First-principles data

| formula | symmetry | system | method | remark | result |
|---|---|---|---|---|---|
| Li₂GeSe₃ | Imm2, orthorhombic | bands: hse06, direction: fastest, kelvin: 300, field: 100, length: 50 | ensemble Monte Carlo (on r²SCAN's valleys corrected by HSE06) | with couplings borrowed from higher states, still rising where the simulation ends | maximum drift velocity of electrons 1.44 10⁷ cm/s |
| Hg₂Si₃S₈ | P-4, tetragonal | bands: hse06, direction: fastest, kelvin: 300, field: 100, length: 50 | ensemble Monte Carlo (on r²SCAN's valleys corrected by HSE06) | - | maximum drift velocity of electrons 0.91 10⁷ cm/s; field at which electrons reach 90% of their maximum velocity 140 kV/cm; drift velocity of electrons at 100 kV/cm 0.70 10⁷ cm/s; mean energy of electrons at 100 kV/cm 0.075 eV; mean velocity of electrons over their first 50 nm at 100 kV/cm 0.68 10⁷ cm/s; electron mobility along the field by Monte Carlo 93 cm²/(V s) |